Within r²SCAN, cubic diamond (Fd-3m) with 3.12% substitution of C by Sn (dopant density 5.5×10²¹ cm⁻³) (neutral impurities periodically arranged on sites of -43m symmetry, cell dimensions from r2SCAN for the undoped crystal) (remark: not checked against measurements) is found to have a mean nearest-neighbor distance of Sn of 1.874 Å, a displacement of Sn from the lattice site of 0.00 Å and a mean nearest-neighbor distance of the replaced atom in the undoped host of 1.541 Å.